First-principles data

| Crystal | Space group | Case | Theory | Remark | Result |
|---|---|---|---|---|---|
| Ga4O9V2 | P-3c1 | - | r2SCAN+U | - | net magnetization 0.00 Bohr magnetons per atom |
| Mg9SrZn3 | C2/m | - | r²SCAN | - | EFG Vzz (Sr) -1.49 ×10²¹ V/m²; Sr quadrupolar asymmetry parameter ηQ 0.22; modulus of the strontium nuclear quadrupole coupling e²Qq/h 11.0 MHz; Sr NQR frequency ν_NQR (highest line) 1.82 MHz |
| Al3Ir2La | Cmcm | - | r²SCAN | - | absorption cross section per unit volume of a small sphere in water from 400 to 700 nm 22 μm²/μm³; absorption cross section per unit volume of a small sphere in water from 700 to 1350 nm 5.9 μm²/μm³ |
| Ba2SnZn2 | Cmmm | - | r²SCAN | - | Ba 5p orbital occupancy per atom 6.0; centre of gravity of the occupied Ba 5p states with respect to the Fermi energy -13.91 eV; Zn 3d orbital occupancy per atom 10; centre of gravity of the occupied Zn 3d states with respect to the Fermi energy -7.41 eV; Sn 5s orbital occupancy per atom 1.8; centre of gravity of the occupied Sn 5s states with respect to the Fermi energy -6.75 eV |
| F12Li3NaZn4 | Im-3 | - | r2SCAN + SOC | - | SOC-induced valence-band spin splitting 0.00 meV; spin-splitting parameter α of the valence band 0.00 eV Å; conduction-band spin splitting 0.00 meV; CB spin-splitting coefficient α 0.00 eV Å |
| Ca4GePd3 | Pmm2 | - | r²SCAN | - | Pd 4d orbital occupancy per atom 9.6; centre of gravity of the occupied Pd 4d states with respect to the Fermi energy -2.79 eV; Ge 4s orbital occupancy per atom 1.7; centre of gravity of the occupied Ge 4s states with respect to the Fermi energy -8.38 eV; Ge 4p orbital occupancy per atom 3.7; centre of gravity of the occupied Ge 4p states with respect to the Fermi energy -2.13 eV |
| CaZnAs | C2/m | - | r²SCAN | - | formation enthalpy -0.86 eV per atom |
| Ag3Cl8W | C222 | - | r2SCAN+U+rVV10 | - | minimum tungsten–chlorine bond distance d_min 2.28 Å; minimum silver–chlorine bond distance d_min 2.48 Å |
| CrIrRu2 | P4/mmm | - | r²SCAN | - | modulus of the ruthenium nuclear quadrupole coupling e²Qq/h 26.1 MHz; Ru NQR frequency ν_NQR (highest line) 6.96 MHz |
| La8CoRh2Pd | P2/m | - | r²SCAN | - | Rh 4d orbital occupancy per atom 8.3; centre of gravity of the occupied Rh 4d states with respect to the Fermi energy -2.91 eV; Pd 4d orbital occupancy per atom 9.2; centre of gravity of the occupied Pd 4d states with respect to the Fermi energy -3.79 eV |
| AgAlGeO4 | I-4 | - | r2SCAN shifted to the HSE06 gap | - | direct absorption onset at α = 1 μm⁻¹ 4.19 eV; computed E_onset − Eg 0.72 eV; direct absorption onset at α = 10 μm⁻¹ 6.08 eV; coefficient of direct absorption for 589 nm light 0.00 per μm; ideal PCE at 0.5 μm absorber thickness (direct transitions only) 0.0 % |
| AsInPd6 | P4/mmm | - | r²SCAN | - | formation enthalpy -0.35 eV per atom |
| Cu9Ga2Sr3 | Immm | - | r²SCAN | - | ε′(633 nm) -8.3; imaginary part of the dielectric function at 633 nm 10 |
| Nb2RhTi8 | C2/m | - | r²SCAN | - | Ti 3d orbital occupancy per atom 2.9; centre of gravity of the occupied Ti 3d states with respect to the Fermi energy -1.35 eV; Nb 4d orbital occupancy per atom 4.5; centre of gravity of the occupied Nb 4d states with respect to the Fermi energy -1.66 eV; Rh 4d orbital occupancy per atom 8.3; centre of gravity of the occupied Rh 4d states with respect to the Fermi energy -3.45 eV |
| Cu2MgSi2 | I4/mmm | - | r²SCAN | - | ωp 6.48 eV; √⟨v_F²⟩ 8.74 ×10⁵ m/s; figure of merit ρ0λ 10.9 ×10⁻¹⁶ Ω m²; min. plasma freq. 6.33 eV; largest principal plasma frequency 6.75 eV; ρλ along the most favorable axis 9.91 ×10⁻¹⁶ Ω m² |
| O2PTi3 | P-3m1 | - | r²SCAN | - | average Bader volume per Ti atom 9.4 Å3; average Bader volume per P atom 19.6 Å3; average Bader volume per O atom 11.1 Å3 |
| BCo3YZn | P6/mmm | - | r²SCAN | - | formation enthalpy -0.28 eV per atom |
| CdF8Na2Tl | Pmmm | - | r²SCAN | - | Cd magnetic moment 0.09 μ_B |
| AuF6Na | R-3 | - | r²SCAN | - | average electron effective mass 18.00 m0 |
| KBiP2S6 | P21 | - | r²SCAN | - | K 3p orbital occupancy per atom 6.0; occupied K 3p band center relative to the valence band maximum -12.54 eV; Bi 6s orbital occupancy per atom 2.0; occupied Bi 6s band center relative to the valence band maximum -9.92 eV; Bi 6p orbital occupancy per atom 2.1; P 3p orbital occupancy per atom 2.9 |
| IIrS | Pmmn | - | r2SCAN+rVV10 shifted to the HSE06 gap | - | refractive index na at 589 nm 3.52; refractive index along the b axis at 589 nm 3.40; c-axis refractive index at 589 nm 3.12 |
| CsLi6O6Ta | R-3m | - | r2SCAN + SOC | - | SOC-induced valence-band spin splitting 0.00 meV; spin-splitting parameter α of the valence band 0.00 eV Å; conduction-band spin splitting 0.00 meV; CB spin-splitting coefficient α 0.00 eV Å |
| ZrRuIrSn | I-4m2 | - | r²SCAN | - | ε′(633 nm) 19; imaginary part of the dielectric function at 633 nm 20 |
| BiInS | Pnma | - | r2SCAN+rVV10 | - | EFG Vzz (Bi) -8.10 ×10²¹ V/m²; Bi quadrupolar asymmetry parameter ηQ 0.78; modulus of the bismuth nuclear quadrupole coupling e²Qq/h 82.6 MHz; Bi NQR frequency ν_NQR (highest line) 13.1 MHz; EFG Vzz (In) -13.6 ×10²¹ V/m²; In quadrupolar asymmetry parameter ηQ 0.17 |
| NO3PSr2 | Pnma | - | GW (G₀W₀@r2SCAN) | - | computed min. direct gap 6.26 eV; QP renormalization factor Z_VBM 0.80; quasiparticle weight at the conduction band minimum 0.86; computed band-gap energy (incl. SOC) 6.25 eV; computed min. direct gap (incl. SOC) 6.26 eV |
| La3Pd4Zn4 | C2/m | - | r²SCAN | - | computed band gap 0.00 eV |
| La8Pd5Rh | I-4 | - | r²SCAN | - | volume per atom 27.5 Å3/atom |
| Ti5Sb | P-62m | 121Sb Mössbauer spectrum | r²SCAN | - | Sb Mössbauer isomer shift with respect to InSb 2.77 mm/s; nuclear quadrupole coupling constant of antimony 2.91 mm/s; EFG Vzz (Sb) -6.64 ×10²¹ V/m²; Sb quadrupolar asymmetry parameter ηQ 0.00 |
| AcN4VZn2 | I-42m | - | r²SCAN | - | EFG Vzz (V) -4.34 ×10²¹ V/m²; V quadrupolar asymmetry parameter ηQ 0.00; modulus of the vanadium nuclear quadrupole coupling e²Qq/h 5.45 MHz; V NQR frequency ν_NQR (highest line) 1.17 MHz; EFG Vzz (N) 3.48 ×10²¹ V/m²; N quadrupolar asymmetry parameter ηQ 0.64 |
| ordered In0.875Al0.125 | Fm-3m | - | r²SCAN | - | In 5s orbital occupancy per atom 1.3; centre of gravity of the occupied In 5s states with respect to the Fermi energy -4.56 eV; In 5p orbital occupancy per atom 1.7; centre of gravity of the occupied In 5p states with respect to the Fermi energy -3.81 eV; Al 3p orbital occupancy per atom 1.7; centre of gravity of the occupied Al 3p states with respect to the Fermi energy -3.51 eV |
| Ho3NSe3 | C2/c | - | r²SCAN | 4f levels left out | pressure derivative of the band gap -43.9 meV/GPa; computed band gap volume deformation potential 3.01 eV; computed direct band gap deformation potential ∂Eg,dir/∂ln V 3.01 eV; bulk modulus −V(∂P/∂V) 68.6 GPa |
| SrPtGe | I41md | - | r²SCAN | - | formation enthalpy -0.95 eV per atom |